| Crystal | System | Theory | WF [eV] |
|---|---|---|---|
| MgLa2Ga2 | (100) film, about 8 Å thick (on the ordered crystal's own axes), with Sn for the outermost Ga | GGA-PBEsol | 3.08 |